crystal; symmetry; method; result
NiFe2(PO4)2; P21/c; r2SCAN+U; magnetisation 0.16 T
Ag2 Fe1 O6 Te1; R-3; r2SCAN+U; "magnetisation 0.61 T; spin polarisation at Fermi level -98 %"
Ba3NiIr2O9; P63/mmc; r2SCAN+U; "magnetisation 0.34 T; spin polarisation at Fermi level -100 %"
Co1 Ga2 Rh3; P4/mmm; r2SCAN meta-GGA; "magnetisation 0.44 T; spin polarisation at Fermi level -69 %"
F12 In1 Na6; R-3; r2SCAN meta-GGA; magnetisation 0.13 T
K4 O12 Pa3 Sn1; Im-3m; r2SCAN meta-GGA; "magnetisation 0.037 T; spin polarisation at Fermi level -92 %"
Rh2 Y5; C2/c; r2SCAN meta-GGA; "magnetisation 0.018 T; spin polarisation at Fermi level 4 %"
Al1 Co1 Ga1 Ir1; P4mm; r2SCAN meta-GGA; "magnetisation 0.10 T; spin polarisation at Fermi level 39 %"
Mn1 Ni1 Pd1 S4; Imma; r2SCAN meta-GGA; "magnetisation 0.24 T; spin polarisation at Fermi level -42 %"
Ba1 O12 Ru3; R3c; r2SCAN meta-GGA; "magnetisation 0.066 T; spin polarisation at Fermi level 100 %"
Co1 Fe2 Ni3; Cmmm; r2SCAN meta-GGA; "magnetisation 1.73 T; spin polarisation at Fermi level -47 %"
Ag6IrF12; R-3; r2SCAN meta-GGA; "magnetisation 0.12 T; spin polarisation at Fermi level -100 %"
Fe9 Si2 Zn1; I4/mmm; r2SCAN meta-GGA; "magnetisation 1.81 T; spin polarisation at Fermi level -35 %"
C10H16CaCuO10; P-1; r2SCAN+rVV10; magnetisation 0.033 T
Ag1 Am1 Br6 Rb2; C2/m; r2SCAN+rVV10; magnetisation 0.20 T
Ag1 Pu2 S4; Fd-3m; r2SCAN+rVV10; "magnetisation 0.58 T; spin polarisation at Fermi level 100 %"